OH-terminated α-cristobalite SiO2(101) bearing 4.9 single Si–OH groups per square nanometer, Fe atom (in C4FeO4; bonded to 4 C, and to O of the surface) of the adsorbed product of the step Fe(CO)5 → Fe(CO)4* + CO, coverage 0.61 per nm² by r2SCAN+rVV10 (remark: the product may have lower forms) => min. Fe-C bond distance 1.74 Å, longest Fe–C bond 1.80 Å, adsorbate–surface Fe–O bond length 2.13 Å, vertical distance above the highest heavy atom of the adsorbate-free surface 1.4 Å